First-principles data

With r2SCAN+rVV10, we obtain for Si(NCO)4 adsorbed on bare Ru(0001) (1.01 nm² cell) a nearest-neighbour distance from the molecule's C to surface Ru of 2.02 Å, a nearest-neighbour distance from the molecule's N to surface Ru of 2.11 Å, a nearest-neighbour distance from the molecule's O to surface Ru of 2.20 Å, an adsorption-induced elongation of the molecule's longest-stretched C-N bond of 17 % and a net Bader charge on the adsorbed molecule of -1.58 e.